Crystal; Case; Method; Remark; Result
amorphous oxide with a metal composition of In:Ga:Zn = 1:3:6; "O atom (bonded to 1 Ga and 2 Zn; 2.46 Å from the defect) at an O vacancy holding one H (charge -1; as H on metal; the missing O was bonded to 1 In, 1 Ga and 2 Zn; nearest metals Zn at 1.5 Å, Ga at 1.7 Å, Zn at 2.0 Å, In at 2.6 Å and Ga at 3.5 Å)"; r²SCAN; "not checked against measurements; a learned potential made the glass; metals trap two of the electrons, and in HSE06 such forms are almost never as stable as charge +1; without the cell's charged background, about 0.2 eV higher per unit of positive charge; with the core hole its sign may differ"; "O 1s XPS binding energy shift (initial-state approximation) referenced to the mean of all O sites in the defect-free film 0.01 eV; change in the atom's initial-state O 1s binding energy on introducing the defect -0.33 eV"
NH2/NH-terminated β-Si3N4(0001) (6.0 NH2 nm⁻², 6.0 NH nm⁻²); band of the rock of CH3 bonded to O (4 modes per cell) at the reacting site after the step N-H* + Si(nPr)(OMe)3 → N-Si(nPr)(OMe)2* + MeOH, 1.5 nm² cell; GGA-PBEsol; "not checked against measurements; the product may have lower forms; rough, from few k-points"; integrated IR absorption intensity per cell, summed over both in-plane polarisations 120 km/mol
AlN(0001) surface with three F atoms per four surface Al atoms; "surface Al atom (bonded to 3 N and F; 1.8 Å below the adsorbate-free surface's top heavy atom; Al-N 1.86 to 1.93 Å, Al-F 1.90 Å) beside intact adsorbed AlCl3, coverage 1.00 per nm²"; HSE06 ΔSCF on r²SCAN+rVV10 geometries; "its lab check passed, but had no case like this; the slab has an unscreened polarization field; partly dissociated, with a bond stretched by over 18%; the slab's own field lowers the top's lines by roughly 0.55 eV against the substrate's; its calibration, in a metal, may not carry over; at best metastable, as a reacted form is lower; a bond of the surface opens"; E_B(Al 2p3/2) (adsorbate-free surface E_vac = 0, calibrated to one experimental line) 80.93 eV
MoO2I2* → MoOI2* + O* on Mo(110) already carrying 10.7 × 10¹⁴ NH/cm²; 1.12 nm² cell; harmonic transition-state theory on r²SCAN+rVV10//rev-vdW-DF2; "the same calculation in rev-vdW-DF2 missed its lab check on clean surfaces' barriers; the layer rearranges into a higher form than its reference, and a lower one may exist; the saddle has no imaginary mode on a rigid slab; may be too fast, as any rise to the separated fragments isn't counted"; "log₁₀ of the forward rate constant k_f (s⁻¹) at 200 °C 8.5; log₁₀ of the forward rate constant k_f (s⁻¹) at 300 °C 9.1; log₁₀ of the forward rate constant k_f (s⁻¹) at 400 °C 9.6"